Calculated properties

Y4CoSn (C2/c) / r²SCAN / formation enthalpy -0.35 eV per atom
CaYSi2 (Cmcm) / r²SCAN / density of states at the Fermi energy 0.22 per eV per atom